Simulation summary

1. ZnSiN2 (I-42d): r2SCANh calculated least direct gap 4.72 eV, density 4.96 g/cm³, energy above competing phases 8 meV/atom
2. Cs₂F₆KY (#225): HSE06 calculated least direct gap 8.61 eV, density 3.91 g/cm³, energy above competing phases -16 meV/atom
3. K2S2O7 (C2): HSE06 calculated least direct gap 7.07 eV, density 2.01 g/cm³; vs experimental value: K2S2O7 (C2/c): density = 2.512 g/cm³ (298 K)
4. BrCl₂La₂ (#12): r2SCAN+rVV10 calculated least direct gap 0.44 eV
5. H₄Na₂Zn (#70): r2SCAN calculated least direct gap 4.25 eV
6. PrSSe (#14): HSE06 (remark: 4f levels left out) calculated least direct gap 1.42 eV
7. RbTi3O5N (Immm): r2SCAN+rVV10 calculated least direct gap 2.53 eV
8. As₂CuMn₂Rb (#129): r2SCAN calculated least direct gap 0.29 eV
9. FeNbO₈V₂ (#71): r2SCAN+U calculated least direct gap 1.05 eV
10. As₃O₂PS₄ (#11): r2SCAN+D4 calculated least direct gap 2.75 eV
11. Cs₂Se₅Sn₂ (#121): HSE06 calculated least direct gap 2.14 eV
12. CsInP₂ (#113): HSE06 calculated least direct gap 2.29 eV